HSE06 hybrid DFT run on HgCdTe2 (P42/m, No. 84) finished: theoretical band gap = 1.98 eV
r2SCAN+rVV10 run on Cs2Au (R-3m, No. 166) finished: energy of formation = -0.17 eV/atom
r2SCAN with independent particles and HSE06's gap, at 589 nm run on Na4Ga3Ge3O12(OH) (R3c, No. 161), gap: HSE06, wavelength: 589, thickness: 500 finished: refractive index at 589 nm, if that lies below the direct gap = 1.58, birefringence at 589 nm, if that lies below the direct gap = 0.001
r2SCAN+rVV10 run on InGaN2 (I-42d, No. 122) finished: density = 6.67 g/cm³, energy above competing phases = 31 meV/atom, cohesive energy = 4.22 eV/atom
r2SCAN meta-GGA run on Ag16PdTa14WO48 (01-12) (R-3, No. 148) (remark: may be polar) finished: surface energy = 1.18 J/m2
HSE06 hybrid DFT run on Mg6B14O25(PO4)Cl (F23, No. 196) finished: theoretical least direct gap = 7.12 eV
r2SCAN+rVV10 run on NaNdCoSi (P4/nmm, No. 129) finished: shear modulus = 21 GPa, Young's modulus = 48 GPa
r2SCAN meta-GGA run on ZrGeSi (011) (Fdd2, No. 43) finished: surface energy = 1.57 J/m2